With r2SCAN+rVV10, we obtain for a vacancy of Ga at the 180° domain wall on (21-30) in wurtzite GaN (an IDB* with a kink every 2½ cells, whose step moves those kinks, charge -3, one defect per 87 Å² of wall) (remark: not checked against measurements) an Eb of the pristine domain wall (same wall area) of 1.138 eV.